Formula; Case; Functional; Remark; Standard deviation of the full EPR spectrum due to In, Ga and H hyperfine splittings [mT]; RMS field spread σB of the whole In, Ga and H EPR hyperfine pattern about its center of gravity (largest single-nucleus contribution excluded) [mT]; Normalized participation ratio of the spin density (~170-atom cell)
InGaZnO4 (amorphous, low density, 5.53 g/cm³); "O vacancy (charge +1; the missing O was bonded to 1 In and 2 Ga; nearest metals Ga at 1.7 Å, In at 1.8 Å, Ga at 2.5 Å, Zn at 3.4 Å and In at 3.4 Å)"; LAK on r2SCAN geometries; "not checked against measurements; a learned potential made the glass; this form is never the stable one in HSE06"; 126.5; 49.8; 0.051